We ran PBE on cubic AlAs (110) (6.0 Å thick) (remark: doubtful: it includes the strain energy of another functional's geometry) and found that its γ_surf is 0.79 J/m².